| formula | symmetry | case | theory | remark | result |
|---|---|---|---|---|---|
| amorphous InGaZnO4 | - | O atom (neighbours Ga at 1.86 Å (which has 4 O), Ga at 1.88 Å (4 O), In at 2.20 Å (5 O); 2.41 Å from the defect) at an O vacancy (charge +2; the missing O was bonded to 2 Ga and 1 Zn; nearest metals Ga at 1.6 Å, Zn at 1.9 Å, Zn at 2.5 Å, Ga at 2.8 Å and Zn at 3.1 Å), 1 eV broadening, energy scale calibrated to ZnO's measured peak | r2SCAN with a full core hole | such values missed their lab check; a learned potential made the glass; includes a lasting rearrangement of the glass | photon energy at which the O K-edge absorption cross section first reaches 0.25 Mb 532.10 eV; center of gravity of the O K-edge absorption from 528 to 548 eV 538.52 eV; E_peak (O K-edge XAS, peak 1 of 4) 534.0 eV; E_peak (O K-edge XAS, 2nd of 4 peaks) 536.7 eV; position of the 3rd of 4 oxygen K-edge X-ray absorption peaks 542.6 eV; 4th peak energy in O K-XANES (of 4 peaks) 547.0 eV |
| Ru | No. 194 | substitutional-interstitial Ti-C pair (Ti on the Ru site), 96-site cell, d_pair = 3.34 Å, 3 host neighbors in common, CN(C–Ru) = 6 | DFT-r2SCAN | - | change in relaxation volume upon pair formation -0.2 Å³; max. displacement of a matrix atom 0.11 Å; Ti Bader charge 1.43 e; shortest Ti-Ru interatomic distance 2.64 Å; Ti off-site displacement 0.04 Å; C Bader charge -0.84 e |
| reactant complex of the gas-phase abstraction Ir(EtCp)(chd) + CH3 → Ir(cyclo[CH2CHCHCHCHCH])(EtCp) + CH4 | - | doublet; chd: 1,3-cyclohexadiene | r2SCAN-D4//ωB97X-D3(BJ) | not checked against measurements | enthalpy change from the free reactants at 298 K -1.8 kJ/mol |
| C_i near the SiO2/4H-SiC interface, polar (0001) and (000-1) faces | - | 1.0 Å into the amorphous SiO2 from interface 1, the Si face, (0001), of 4H-SiC against SiO2, bonded to 1 H + 1 O + 1 Si at charge +2, bonded to 1 O + 3 Si at charge -2 | DFT-HSE06 | one site in one model; one charge is only metastable; the defect moves or rebonds away from this site; this method missed its lab check; includes rebonding | offset ΔQ of the potential energy minima in the configuration coordinate diagram, 0/-2 7.5 amu^½ Å |
| alpha-GaN | - | lithium replacing gallium, q = 0, S = 1, approx. Cs point group | DFT-HSE06 | - | total gallium spin population -0.04 electrons; total lithium spin population 0.06 electrons; total nitrogen spin population 1.98 electrons |
| clean Ru(0001) vs. methylated amorphous SiO2 as a proxy for SiOCH, with Si-CH3 and OH densities of 2.8 and 1.4 nm⁻² | - | initial uptake of tricarbonyl(trimethylenemethane)ruthenium after the inhibitor 1-hexyne (100 Pa; a layer with a one-molecule gap in each cell wherever it stays), precursor pressure of 10 Pa | transition-state theory on rev-vdW-DF2//r2SCAN+rVV10 (no better than guessing on published processes) | this method missed its lab check on sticking probabilities; first steps on ideal surfaces, not a film's selectivity; one patch of a glass that a learned potential made; the limits are for a further step that takes 1 s or no time; the slab may have a lower form; this approach missed its lab check on selectivity; uptake on Ru(0001) is rough; uptake on SiOCH may be too low | lower bound on the base-10 logarithm of the uptake rate on Ru(0001) relative to SiOCH at 250 °C -19.1; lower bound on the base-10 logarithm of the uptake rate on Ru(0001) relative to SiOCH at 350 °C -16.1; upper limit of log10 of the uptake rate on Ru(0001) over that on SiOCH at 250 °C -16.7; upper limit of log10 of the uptake rate on Ru(0001) over that on SiOCH at 350 °C -11.9 |
| P42/nmc tetragonal HfO2 containing 9.38% silicon on the metal sites | - | σ = 0, single SQS configuration, Hf29Si3O64 | DFT-HSE06 | not checked against measurements; the tetragonal cell is distorted, and is tetragonal only on average | theoretical E_g (counting any defect levels) 6.16 eV |
| W on Si's site in a stack of amorphous SiO2 between W(110) electrodes with 1.8 more O per nm² | - | 2.2 Å from the electrode's outer plane at interface 1, at a site bonded to 4 O, 8.8×10¹³ per cm² | LAK | one site in one model; the defect moves or rebonds away from this site; includes another atom's leaving its site; includes a wider rearrangement of the stack; not checked against measurements | formation energy at the electrode's Fermi level (against bcc W and Si) 2.46 eV |
| amorphous In-Ga mixed oxide with a molar In-to-Ga ratio of 3:1 | - | O atom (bonded to 3 In and 1 Ga; 2.73 Å from the defect) at an O vacancy (charge 0; the missing O was bonded to 2 In and 2 Ga; nearest metals Ga at 1.8 Å, In at 1.9 Å, Ga at 2.2 Å, In at 2.7 Å and Ga at 3.3 Å) | LAK on r2SCAN geometries | such values missed their lab check; a learned potential made the glass; it may ionize in a larger cell | ¹⁷O quadrupolar coupling constant C_Q -1.87 MHz |
| clean Si(100)-p(2×2) with buckled dimers | - | surface Si atom (bonded to 3 Si, and to N of the adsorbate; 0.2 Å below the adsorbate-free surface's top heavy atom) beside intact adsorbed Sn(NMe2)4, areal coverage of 0.85 per square nanometer | r2SCAN ΔSCF on r2SCAN+rVV10 geometries | its lab check passed, but had no case like this; at best metastable, as a reacted form is lower | Si 2p3/2 binding energy (referenced to the vacuum level of the adsorbate-free surface, calibrated to one measured line) 104.99 eV; Si 2p3/2 BE shift from the substrate signal 0.74 eV; initial-state contribution to the Si 2p3/2 core-level shift relative to the substrate peak 0.68 eV; final-state relaxation term in BE(Si 2p3/2) − BE(substrate Si 2p3/2) 0.06 eV |
| gaseous SnMe(NMe2) | - | name: (dimethylamido)(methyl)tin | ωB97M-V//ωB97X-D3(BJ) | - | spin degeneracy of the electronic ground state 1 |
| an isolated pair of neutral Fe and Os atoms | - | lowest electronic state found, relative to the separate atoms | scalar-relativistic CCSD(T) | not checked against measurements | V(r = 0.3 Å) 10791.6 eV; V(r = 0.35 Å) 7143.0 eV |
| adsorbed SiH2(CH3)2 on Cu(111) | - | - | r2SCAN+rVV10//rev-vdW-DF2 | the same calculation in rev-vdW-DF2 missed its lab check | adsorption energy E_ads (negative = bound) -0.83 eV; E_f [CH4(g)/SiH4(g)/H2(g) reference] -0.33 eV |
| hydrolysis of the Si–O bond of Si(OCH2CH3)3-OCH2CH3 in aqueous solution | - | associative route in pure H₂O, 3 explicit waters in addition to the reactants | PBE0-D3(BJ)/SMD//B3LYP-D4 | this method missed its lab check | reactant-complex free energy at 25 °C, referenced to the free reactants 11.2 kJ/mol; ΔG(separated reactants → TS1) for Si-O formation with 3 H transfers at 25 °C 97.0 kJ/mol; Gibbs free energy of the first intermediate (adduct) relative to the separated reactants at 25 °C 57.1 kJ/mol; relative Gibbs energy of the adduct INT2 (25 °C, separated reactants as zero) 98.9 kJ/mol; Gibbs free energy of the product complex relative to the separated reactants at 25 °C -0.1 kJ/mol |
| α-cristobalite SiO2(101) with 4.9 Q3 silanols per nm² before adsorption, after taking up 2.5 HCl per nm² | - | reaction HCl(g) → HCl(surface, split or whole), in-plane supercell area: 1.63 nm2 | RPBE//r2SCAN+rVV10 | not checked against measurements | mean energy of reaction for building up this coverage from zero -0.20 eV; avg. reaction energy, initial coverage 1.2 nm⁻², final coverage as stated -0.22 eV |
| rutile GeO2 | - | zirconium replacing germanium | DD-RSH-CAM | - | highest thermodynamically stable charge state 1 e; lowest stable charge state 0.00 e |
| an O vacancy with added H near the interface of amorphous Al2O3 on amorphous InGaZn4O7 | - | 1.9 Å into the amorphous Al2O3 from interface 1 | DFT-HSE06 | one site in one model; the passivant doesn't stay bonded at the defect | net spin magnetic moment in charge state +3 0.00 Bohr magnetons; distance from the H atom to its nearest bonded neighbor, O, in the +3 charge state 0.987 Å; IAO atomic charge of H for the defect in charge state +3 0.38 e |
| gas-phase DI channel e⁻ + WOS2 → 2e⁻ + WS2⁺ + O | - | - | CCSD(T)//ωB97X-D3(BJ) | not checked against measurements; some of this molecule's thresholds have a large triples correction | thermochemical reaction threshold ΔE(0 K) 14.51 eV |
| H⁺ bonded to O at the 180° (21-30) domain wall in wurtzite ZnO | - | kinked IDB*, kink spacing 2½ cells, migrating by kink motion, charge state +1, one defect per 89 Å² of wall | r2SCAN on r2SCAN+rVV10 geometries | not checked against measurements; the defect partly reverses its neighbours; uncorrected for its images' field, which can attract the wall | binding energy of the defect to the domain wall, positive for attraction 0.363 eV; unsigned energy difference of the defect between the two domains 0.000 eV |
| cleavage of the Ge–S bond by aqueous OH⁻ in the GeH2(OH)-SGeH3 cluster model of GeS2 | - | 3 additional explicit water molecules, 1 M etchant, associative mechanism | ωB97M-V/SMD//B3LYP-D4 | this method missed its lab check | reactant-complex free energy at 25 °C, referenced to the free reactants 6.5 kJ/mol; free energy of TS1 (Ge–O formation with H transfer) relative to the isolated reactants at 25 °C 40.3 kJ/mol; free energy ΔG of the reaction intermediate referenced to infinitely separated reactants (adduct, 25 °C) 10.3 kJ/mol; Gibbs free energy of the product complex relative to the separated reactants at 25 °C -8.9 kJ/mol |
| gaseous Ru(OAc)3 | - | - | ωB97M-V//PBE0-D3(BJ) | - | ground-spin-state multiplicity 2 |
| gas-phase reaction GaFCl2 → GaFCl + Cl | - | - | PBE0-D3(BJ) | not checked against measurements | bond dissociation energy at 298 K (as an enthalpy) 395.4 kJ/mol; ΔS(298 K, 1 bar) for the reaction 139 J/(mol K) |
| electron-attachment-induced SiH3O loss from gas-phase ZnCl(OSiH3) giving ZnCl⁻ | - | - | B2GP-PLYP-D3(BJ)//ωB97X-D3(BJ) | not checked against measurements | thermochemical reaction threshold ΔE(0 K) 2.34 eV |
| bare TiN(100) slab | - | (1-ethyl-1,4-cyclohexadiene)(ethylbenzene)ruthenium adsorbed on a full inhibitor layer of bis(dimethylamino)dimethylsilane (bound by SiMe2(NMe2)2 → SiC4H12N* + C2H6N*; 1.1 per nm²), less one molecule per cell,, 1.78 nm² periodic slab model | transition-state theory on r2SCAN+rVV10 | not checked against measurements; with estimated vibrations | k_B T² d ln k_des/dT for molecular desorption at 250 °C 1.22 eV; log10 of the frequency factor for molecular desorption in s⁻¹ at 250 °C 18.3; lg(k_des/s⁻¹), molecular desorption, T = 150 °C 3.7; lg(k_des/s⁻¹), molecular desorption, T = 250 °C 6.5; lg(k_des/s⁻¹), molecular desorption, T = 350 °C 8.4 |